Calculated properties

Formula & Space group & Case & Functional & Result \\
\hline
rock-salt TiN & Fm-3m & neutral O interstitial, 32-atom cell & DFT-PBEsol & density of states within about 0.4 eV of the Fermi level 0.414 states/eV per atom \\
GeC5 & P3m1 & (11-20) surface, 5.5 Å film & DFT-PBEsol & work function 4.8 eV \\